DFT results

Compound & Symmetry & Theory & Result \\
\hline
SnCr$_2$MgSe$_6$ & R3 & r2SCAN & electron density-of-states effective mass 0.99 m0; effective density of states in the conduction band at 300 K 2.5e+19 cm^-3; separation between the lowest conduction band and the next one of the same spin 0.46 eV; energy separation to the opposite-spin conduction band minimum 0.44 eV; m$_h$* 1.4 m0; m*$_{DOS}$,h 2.9 m0 \\
Au$_4$Ag$_2$Ba & I4/mmm & r2SCAN & Ba 5d partial density of states at the Fermi level per eV per Ba atom 0.45; Ag 4d partial density of states at the Fermi level per eV per Ag atom 0.077; Au 5d partial density of states at the Fermi level per eV per Au atom 0.066 \\